amorphous HfO2 with 6.7 OH per nm², reaction O-H* + ZrCp(NMe2)3 → O-Zr(C5H5)(NMe2)2* + HNMe2 (ZrCp(NMe2)3 = (cyclopentadienyl)tris(dimethylamido)zirconium) at a full inhibitor layer of butanethiol (bound by BuSH + OH* → C4H9S* + H2O; 3.3 per nm²), 1.19 nm² cell | r²SCAN+rVV10 (remark: not checked against measurements; a surface atom is drawn up, over an unknown barrier; one patch of a glass that a learned potential made) | reaction energy (from the separated reactants to the adsorbed products) -0.18 eV | reaction energy (from the separated reactants to the separated products) 0.17 eV
amorphous SiO2 with 4.1×10¹⁴ OH/cm², reaction [C8H17O3P]H* + Hf(NMe2)4 → [C8H17O3P]Hf(NMe2)3* + HNMe2 (Hf(NMe2)4 = tetrakis(dimethylamido)hafnium) at a full inhibitor layer of octylphosphonic acid (bound by OctPO3H2 + OH* → PC8H18O3* + H2O; 4.1 per nm²), 1.45 nm² cell | optB88-vdW//r²SCAN+rVV10 (remark: not checked against measurements; a product has no bond to the surface, and might desorb; one patch of a glass that a learned potential made; the slab has a lower form) | reaction energy (from the separated reactants to the adsorbed products) 0.72 eV
bare TiN(100), reaction [C7H8N]* + MoCl5 → Cl* + [C7H8N]MoCl4* at a full inhibitor layer of p-toluidine (bound by toluidine → C7H8N* + ½ H2; 5.6 per nm²), less one molecule per cell,, 1.78 nm² cell | optB88-vdW//r²SCAN+rVV10 (remark: not checked against measurements) | reaction energy (from the separated reactants to the separated products) 0.90 eV